Calculated properties

With r²SCAN+U, we obtain for Hf2TiO5 (space group P-1) a ρ_calc of 8.23 g/cc and a formation energy with respect to competing phases of 122 meV/atom.